DFT results

SevenNet-0 (machine-learned potential) predicts that the neutral zinc vacancy in ZnMgGe₂O₆ [R3, no. 146] (40-atom host supercell, chemical potentials taken from the elemental phases) has a formation energy of 4.7 eV.
PET-MAD-S 1.6+D3(BJ) (machine-learned potential) predicts that a 2D slab of AuAlSe₂ (gold aluminum selenide) [Pmn2₁, no. 31] (4-layer slab) has a cleaving energy of 0.4 J/m2.
GGA-PBEsol gives the neutral gallium vacancy (site 2 of 2) in ordered In₀.₅Ga₀.₅N [P3m1, no. 156] (32-atom supercell, +2.4% in-plane biaxial strain, (0001)-oriented in the ordered crystal's frame, pure-element reservoirs) a formation energy of 6.8 eV.
LDA predicts that InBi₂SbS₂Te₄ [Pm, no. 6] has a volume of 29 Å³/atom.
GGA-PBEsol predicts that ordered In₀.₅Al₀.₅Sb [P4̄m2, no. 115] has a C44 of 31.47 GPa, a νH of 0.284, a longitudinal sound velocity vl (polycrystalline) of 4.012 km/s, a shear sound speed (polycrystalline) of 2.205 km/s and a θD from the mean sound velocity of 230.9 K.
GGA-PBE gives the (100) surface of Sr2HfTiO6 [I4/m] (5.7 Å film) an ionization potential (IP) of 5.4 eV.
PET-OMAD-S (machine-learned potential) predicts that Al₂NP [R3̄m, no. 166] has a volume of 12 Å³/atom.
GGA-PBEsol gives a (111) slab of NiAs₂ (nickel arsenide) (approx. thickness 10 Å, P instead of the outermost As) (remark: doubtful) an electron work function of 5.1 eV.
SCAN gives the (11-20) surface of ScInO3 [R3c] (10.7 Å film) an ionization potential (IP) of 6.8 eV.
GGA-PBE predicts that a (001) slab of Ni (approx. thickness 9 Å, Fe instead of the outermost Ni) has a magnetic moment per atom of 1.5 μB/atom.
SCAN predicts that Al₆SbAs₅ (101̄0) [P31m, no. 157] (6.1 Å thick film) has an ionization potential (IP) of 5.5 eV.
r²SCAN predicts that silicon-site gallium (next to 4 C) in Si₂CGe [P3m1, no. 156] (with 6.25% gallium) has a unit-cell edge length a of 3.458 Å, a lattice parameter c of 11.81 Å, an average bond length at the dopant site (4 nearest neighbors) of 2.152 Å and a relative variation of the volume per atom of 0.258 %.